Computed values

Pca2_1 Hf0.5Zr0.5O2 (100) slab in vacuum (6 cation layers), polarization along the c axis, alternating Hf/Zr layers, coverage of 1 HF per 26 Å² on each surface | HSE06 on r²SCAN+rVV10 geometries (remark: not checked against measurements; the bare film is only metastable) | average adsorption energy E_ads per HF molecule, referenced to the clean slab (negative if favourable) -2.173 eV